Computed values

r2SCAN meta-GGA run on orthorhombic Ni8AlSi2 (#71) finished: formation energy = -0.4 eV/atom
r2SCAN meta-GGA run on orthorhombic Nb5Al (#65) finished: formation energy = -0.1 eV/atom
r2SCAN meta-GGA run on hexagonal Ca2Au7Al3 (#187) finished: formation energy = -0.5 eV/atom
r2SCAN meta-GGA run on tetragonal Na2Ba2In (#127) finished: formation energy = -0.1 eV/atom
r2SCAN meta-GGA run on tetragonal Fe5B3 (#140) finished: formation energy = -0.2 eV/atom
r2SCAN meta-GGA run on monoclinic Nd2Ta2O7Cl2 (#12) finished: formation energy = -3.3 eV/atom
r2SCAN meta-GGA run on monoclinic Ca3Ac2Sn4 (#14) finished: formation energy = -0.9 eV/atom
r2SCAN+rVV10 run on tetragonal Nb3Te2 (#139) finished: formation energy = -0.4 eV/atom